1. BiSbSi3S9 (P6_3): DFT (r2SCAN) formation energy -0.5 eV atom⁻¹
2. CsKMgPb (P2_1/m): DFT (LDA) (remark: doubtful: it includes the strain energy of another functional's geometry) formation energy -0.2 eV atom⁻¹
3. MgW4Ir5 (P4/mmm): vdW-DF2 (remark: doubtful: it includes the strain energy of another functional's geometry) formation energy -0.2 eV atom⁻¹
4. Sc4Hf5ZrCo4 (P1): DFT (PBEsol) formation energy -0.2 eV atom⁻¹
5. Fe3Co2Ni2 (R3m): PET-OMat-S (machine-learned potential) formation energy 0.0 eV atom⁻¹
6. Zr3Ta3Si2Ge (P-62m): mBEEF (remark: doubtful: it includes the strain energy of another functional's geometry) formation energy -0.6 eV atom⁻¹
7. Y2InP (R-3m): DFT (r2SCAN) formation energy -1.2 eV atom⁻¹
8. K5Li3O4 (P-43m): hybrid DFT (HSE06) formation energy -1.0 eV atom⁻¹
9. VSn2PtS8 (Cm): DFT (r2SCAN) (remark: doubtful: it includes the strain energy of another functional's geometry) formation energy -0.6 eV atom⁻¹
10. Mo3S2Se3Te (Cm): rev-vdW-DF2 (remark: doubtful: it includes the strain energy of another functional's geometry) formation energy -0.7 eV atom⁻¹
11. CoIrRu16 (C2/m): PET-OMat-S (machine-learned potential) formation energy 0.1 eV atom⁻¹
12. Ca4MnHgO6 (C2/m): DFT (PBEsol) formation energy -2.3 eV atom⁻¹
13. Rb4K8SbAsBi2 (Imm2): DFT (r2SCAN) formation energy -0.5 eV atom⁻¹
14. Ge3Te4 (C2/m): MS2 (remark: doubtful: it includes the strain energy of another functional's geometry) formation energy 0.0 eV atom⁻¹
15. HgTl2SnI4 (C2/m): DFT (r2SCAN) formation energy -0.7 eV atom⁻¹
16. MgCu2GeTe4 (I-42m): rev-vdW-DF2 (remark: doubtful: it includes the strain energy of another functional's geometry) formation energy -0.2 eV atom⁻¹